First-principles data

Task: estimate the r2SCAN result for an O atom (bonded to 2 In, 1 Ga and 1 Zn at 1.87 to 2.24 Å) in amorphous InGaZnO4 of low density (4.75 g/cm³) (defect-free, quenched sample 8) (remark: such values missed their lab check; a learned potential made the glass; the sign means little, as η is near 1).
Answer: C_Q(¹⁷O) -2.64 MHz and quadrupolar asymmetry parameter η_Q 0.93